[r2SCAN meta-GGA] Ru2Ca4O9 in P2_1/c, monoclinic, (10-1) surface plane, terminated by CaO0.5 (out of Ca3O) over a half-occupied layer of O, 3 O, CaRu2, 3 O, O and Ca3O, from the bulk band edges: CBM depth below vacuum = 3.06 eV
[r2SCAN meta-GGA] Ba4Nb0.25Ta1.75O9 in P6_3/m, hexagonal, statistically disordered mixed crystal: average niobium–oxygen nearest-neighbour (NN) separation = 2.03 Å, average tantalum–oxygen nearest-neighbour (NN) separation = 2.02 Å
[r2SCAN with HSE06 band edges] K2NiF4-type HfSr2O4, Hf interstitial (Hf_i), in the growth environment that most promotes this defect (remark: further charges may be stable; The perfect crystal gains by a distortion that a defect or a carrier set off in another calculation, so it is probably unstable at 0 K, and these numbers are for the undistorted form): formation energy at the VBM for charge state +4 = -11.33 eV, formation energy at the VBM for charge state +3 = -7.38 eV, formation energy at the VBM for charge state +2 = -3.52 eV
[r2SCAN+rVV10 with HSE06 band edges] ThNI in P4/nmm, N vacancy (remark: further charges may be stable): full width at half maximum of the emission band at room temperature for hole capture at charge +1 = 0.40 eV
[r2SCAN meta-GGA] Fe3Sr2O3Se2 in Pbam, orthorhombic, (110) surface plane, terminated by SrSe over O, from the bulk band edges: ionization potential = 3.03 eV
[r2SCAN meta-GGA] Ba0.875Sr0.125Cu2O2 in I41/amd, random alloy: volume = 16.2 A^3/atom
[r2SCAN meta-GGA] Cu4ScY3 in P4/mmm, tetragonal, neutral Cu vacancy (V_Cu), Cu-rich environment, lattice site 2h, frac. coords 0.5 0.5 0.13: defect formation enthalpy ΔHf = 1.02 eV
[r2SCAN+rVV10 with HSE06 band edges] CdHgTeSe in R3m, rhombohedral, Hg-site Li (Li_Hg): (0/-) thermodynamic transition level above the valence band edge = 0.03 eV, (0/-) thermodynamic transition level below the conduction band edge = 0.38 eV
[r2SCAN+rVV10 with HSE06 band edges] Ba2CaAl2As4 in C2/m, Ba vacancy, in the growth that favours it most: formation energy at the VBM for charge state 0 = 1.83 eV, formation energy at the VBM for charge state -1 = 1.86 eV, formation energy at the VBM for charge state -2 = 2.00 eV
[HSE06 on a learned potential's paths] CaNi2Fe(PO4)3 in Imma, Ca migration by the vacancy mechanism, charge: 2, path: the easiest: diffusion barrier = 0.90 eV
[r2SCAN with HSE06 band edges] MoSrN3 in P1, triclinic, H interstitial (H_i), in the growth environment that most promotes this defect: formation energy at the VBM for charge state +1 = -0.02 eV, formation energy at the VBM for charge state 0 = 1.36 eV
[HSE06 hybrid DFT] ZnGaInO4 in P2/m, monoclinic, Zn-site Li next to an In vacancy (Li_Zn–V_In), compositionally ordered alloy (remark: Li_Zn–v_In(0) can rearrange into a lower defect; the host may rearrange around Li_Zn–v_In(0); Li_Zn–v_In can rearrange into a lower defect): net spin moment at charge 0 = 2 μ_B
[r2SCAN with HSE06 band edges] NaYRuH6 in F-43m, Na vacancy, in the growth that favours it most (remark: further charges may be stable): formation energy at the VBM for charge state -1 = 4.48 eV
[HSE06 hybrid DFT] sinoite (Si2N2O), Si-site Al next to Si-site B (Al_Si–B_Si): (+/0) thermodynamic transition level above the valence band edge = 0.07 eV, (+/0) thermodynamic transition level below the conduction band edge = 6.53 eV, (0/-) thermodynamic transition level above the valence band edge = 0.96 eV, (0/-) thermodynamic transition level below the conduction band edge = 5.65 eV, (-/2-) thermodynamic transition level above the valence band edge = 2.13 eV, (-/2-) thermodynamic transition level below the conduction band edge = 4.47 eV
[r2SCAN meta-GGA] RhNiAs in P4/nmm, tetragonal, (111) surface plane, terminated by As over Rh: directionally averaged tensile surface stress = 2.7 N/m
[r2SCAN+rVV10] Ba7TeSe5 in Cmcm, orthorhombic, (001) surface plane, terminated by a half-occupied layer of BaTe over Ba: work function = 2.37 eV
[HSE06 hybrid DFT] cubic K2CsSb, Sb-site Sn (Sn_Sb): (+/0) thermodynamic transition level above the valence band edge = 0.41 eV, (+/0) thermodynamic transition level below the conduction band edge = 1.36 eV, (0/-) thermodynamic transition level above the valence band edge = 1.13 eV, (0/-) thermodynamic transition level below the conduction band edge = 0.64 eV
[r2SCAN+rVV10 with HSE06 band edges] Sc2TeSe2 in Immm, orthorhombic, Sc-site Zr (Zr_Sc): number of unpaired electrons per defect of charge +1 = 0.00, number of unpaired electrons per defect of charge 0 = 1
[HSE06 hybrid DFT] monoclinic HfO2 in P21/c, Y on Hf's site next to a vacancy of O (remark: at or just beyond a band edge in HSE06): (2-/3-) thermodynamic transition level above the valence band edge = 5.80 eV, (2-/3-) thermodynamic transition level below the conduction band edge = -0.11 eV
[r2SCAN+rVV10] C9H5N3 in P21/c, self-trapped hole: self-trapping energy = 0.17 eV, height of the level above the top of the valence band = 0.59 eV, energy cost of the lattice distortion = 0.42 eV
[r2SCAN+rVV10 with HSE06 band edges] CaSrTeSe in R3m, rhombohedral, Se antisite on the Te site (Se_Te), in the growth environment that most promotes this defect: formation energy at the VBM for charge state 0 = 0.02 eV
[r2SCAN with HSE06 band edges] Zn2Ti3O8 in P4332, Al on Zn's site (remark: further charges may be stable): number of unpaired electrons per defect of charge +1 = 0.00, number of unpaired electrons per defect of charge 0 = 1
[r2SCAN with HSE06 band edges] 4H-AlN in P63mc, P on N's site, site 2a at 0 0 0.31: number of unpaired electrons per defect of charge +3 = 1, number of unpaired electrons per defect of charge +2 = 2, number of unpaired electrons per defect of charge +1 = 1, number of unpaired electrons per defect of charge 0 = 0.00
[HSE06 hybrid DFT] hafnon (HfSiO4), Hf-site Ti next to a Hf vacancy (Ti_Hf–V_Hf) (remark: Ti_Hf–v_Hf(-4) may not be converged; v_Hf(-4) may not be converged): complex binding energy (isolated defects minus complex) for Ti_Hf (q = 0) + V_Hf (q = -4) → (Ti_Hf-V_Hf) (q = -4) = 0.56 eV
[HSE06 hybrid DFT] α-Al2O3 in R-3c, rhombohedral, Al-site Zn (Zn_Al) (remark: shallow levels aren't counted): q_max (most positive stable charge) = 1 e, minimum stable charge = -1 e
[r2SCAN meta-GGA] Ni2P in P-62m, hexagonal, Sn in dilute solid solution (remark: it replaces P): ΔH_soln (at solute saturation) = 1.02 eV, ΔV on adding the solute = 10.2 Å³ per solute atom
[r2SCAN+U] NiPr2BaO5 in Immm, orthorhombic, (100) surface plane, terminated by NiPr2BaO5 over NiPr2BaO5, from the bulk band edges (remark: 4f levels left out): ionization potential = 3.93 eV
[r2SCAN meta-GGA] B2 PtSc, (111) surface plane, terminated by a half-occupied layer of Sc over Pt: displacement of surface scandium atoms away from the middle of the slab = -0.18 Å
[HSE06 hybrid DFT] kesterite-type ZnAg2GeS4, Ge-site Sb (Sb_Ge): (+/0) thermodynamic transition level above the valence band edge = 1.44 eV, (+/0) thermodynamic transition level below the conduction band edge = 0.71 eV, (0/-) thermodynamic transition level above the valence band edge = 1.70 eV, (0/-) thermodynamic transition level below the conduction band edge = 0.46 eV
[DD-RSH-CAM] AlF3 in Pm-3m, F vacancy (remark: The perfect crystal gains by a distortion that a defect or a carrier set off in another calculation, so it is probably unstable at 0 K, and these numbers are for the undistorted form): (+/0) thermodynamic transition level above the valence band edge = 10.82 eV, (+/0) thermodynamic transition level below the conduction band edge = 4.49 eV, (0/-) thermodynamic transition level above the valence band edge = 11.32 eV, (0/-) thermodynamic transition level below the conduction band edge = 3.99 eV
[r2SCAN meta-GGA] cubic Pt3Zr, (100) surface plane, terminated by 2 Pt over ZrPt: work function = 5.01 eV
[r2SCAN meta-GGA] AlNb2C MAX phase in P6_3/mmc, hexagonal, dilute C-site O (O_C): ΔH_soln (at solute saturation) = 2.78 eV, ΔV on adding the solute = -0.2 Å³ per solute atom